Formula, Space group, System, Method, Remark, Result
Ga₂STe, P6₃mc, -, r2SCAN+D3(BJ), -, lowest optical phonon at the zone centre (negative if imaginary) 17.89 cm⁻¹
AlNaSi, P4/nmm, -, PET-OMAD-S (machine-learned potential), -, energy of formation -0.09 eV/atom
Hg₄S₂SeTe, Pm, -, r2SCAN, -, highest zone-centre vibration of the computed cell 244.4 cm⁻¹; energy of mixing from Hg4S3Te and Hg4Se3Te in the Amm2 structure 4.266 meV/atom
AgCr4NiTe8, F-43m, -, PET-OMat-S (machine-learned potential), -, lowest optical phonon at the zone centre (negative if imaginary) 64.70 cm⁻¹
As₂Bi₄Se₃, P3̄m1, -, TASK, -, computed smallest direct gap 1.026 eV
CdHgS₂, P4̄m2, -, optB88-vdW, -, computed band gap 0.24 eV
CdSb₄SeTl₄, R3m, -, r2SCAN, -, lattice constant a 4.684 Å; lattice constant c 56.68 Å; density 6.919 g/cm³; mean distance to the nearest neighbour 2.836 Å
Pb₃S₃Se₂Zn₂, R3̄m, -, r2SCAN, -, energy of formation -0.60 eV/atom
beta-AlNi, -, -, PBEsol, without LO-TO splitting, top optical phonon 304 cm-1
GeNiPd, P4/nmm, [110] axis strained uniaxially by +0.5%, LDA (VWN), -, density of states within about 0.2 eV of the Fermi level 0.170 states/eV per atom
Br₄I₂K₂Te, C2/m, -, PBEsol, -, volume 36.1 Å³/atom
AuCaNi, Imma, -, HSE06, doubtful: it includes the strain energy of another functional's geometry, energy of formation -0.38 eV/atom